DFT results

| Crystal | Symmetry | Theory | Volume [Å³/atom] |
|---|---|---|---|
| tetragonal Sc₂AgAl₉ | P4/mmm | DFT-r2SCAN | 16.9 |
| cubic K₅(CN₂)₃ | Im3̄m | DFT-r2SCAN | 18.0 |
| monoclinic Na₂Y₂PaS₆ | C2/m | r2SCAN+rVV10 | 24.7 |
| rhombohedral BaRh₂Cu | R3m | DFT-r2SCAN | 22.6 |